compound  method  shortest bond from adsorbate C to surface Ru [Å]  shortest bond from adsorbate N to surface Ru [Å]  C-H bond length within the adsorbate [Å]  C-N bond length within the adsorbate [Å]
adsorbed CH2N on Ru(10-11)  rev-vdW-DF2  2.24  2.01  1.09  1.36